First-principles data

orthorhombic Ir4Ba3Ge16 (space group Fmmm, orthorhombic), Ca substituting for Ba (CaBa) (18-fold site), 1 in 6 / hybrid DFT (HSE06) / substitution energy 0.8 eV
tetragonal Cu2LuLaO2Se2 (space group P4mm, tetragonal), As substituting for Se (AsSe) (site 2 of 2), 1 in 8 / DFT (r2SCAN) / substitution energy 1.2 eV
monoclinic RuTa2Si2 (space group C2/m, monoclinic), Al substituting for Si (AlSi), 1 in 12 / DFT (PBEsol) / substitution energy 1.1 eV
MoN (space group P63/mmc), Au substituting for Mo (site 2 of 2), 1 in 16 / optB88-vdW (remark: doubtful: it includes the strain energy of another functional's geometry) / substitution energy 5.3 eV